orthorhombic Pt₃Au₆ZnHg₂ (No. 35), (100)-plane biaxial strain: +2% by rev-vdW-DF2 => density of states within about 0.4 eV of the Fermi level 0.331 states/eV per atom
Ca2YSe3 (C2/m) by DFT-r2SCAN => density of states within about 0.4 eV of the Fermi level 0.307 states/eV per atom, highest zone-centre vibration of the computed cell 219.4 cm⁻¹
monoclinic InGaAl₂B₂Sb₆ (No. 8) by DFT-r2SCAN => density of states within about 0.4 eV of the Fermi level 0.059 states/eV per atom, highest zone-centre vibration of the computed cell 537.1 cm⁻¹, energy of mixing from InAlBSb3 and GaAlBSb3 in the P3m1 structure 4.588 meV/atom
tetragonal Zr₄Hf₄SiGe₃ (No. 107) by N12-SX => density of states within about 0.4 eV of the Fermi level 0.497 states/eV per atom
tetragonal ScPt₂Pd (No. 123) by r²SCAN+SOC => density of states within about 0.4 eV of the Fermi level 0.674 states/eV per atom
tetragonal ordered Ta₀.₇₅Nb₀.₂₅Cr₂ (No. 115) by DFT-HSE06 => density of states within about 0.4 eV of the Fermi level 0.626 states/eV per atom
InGa5P3Bi3 (P3m1) by DFT-PBEsol => density of states within about 0.4 eV of the Fermi level 0.242 states/eV per atom
monoclinic Sr₂Zn₂In₂Cd₃Ga (No. 5) by DFT-r2SCAN => density of states within about 0.4 eV of the Fermi level 0.398 states/eV per atom, highest zone-centre vibration of the computed cell 188.0 cm⁻¹, energy of mixing from SrZnInGa2 and SrZnInCd2 in the Imm2 structure 11.03 meV/atom